B2GP-PLYP-D3(BJ)//ωB97X-D3(BJ) gives gaseous Nb(NEt2)2 (name: bis(diethylamido)niobium) (remark: not checked against measurements) an ionization energy without geometry relaxation of 5.74 eV and an adiabatic ionization energy (rearranged cation) of 5.36 eV.

B2GP-PLYP-D3(BJ)//ωB97X-D3(BJ) gives gaseous SCl3 (name: sulfur trichloride) (remark: not checked against measurements) an ionization energy without geometry relaxation of 9.45 eV, an EA_vert of 2.75 eV and a vertical detachment energy (VDE) of the anion of 4.29 eV.

PBE0-D3(BJ)//ωB97X-D3(BJ) gives gaseous Rh(PH3) (name: (phosphine)rhodium) (remark: not checked against measurements) an ionization energy without geometry relaxation of 6.96 eV, an adiabatic IE of 6.80 eV and an EA_vert of 0.30 eV.

r2SCAN-D4//ωB97X-D3(BJ) predicts that gaseous Cu(OAc)2 (name: bis(acetato)copper) (remark: not checked against measurements) has an ionization energy without geometry relaxation of 8.82 eV, an adiabatic IE of 8.37 eV and an EA_vert of 0.82 eV.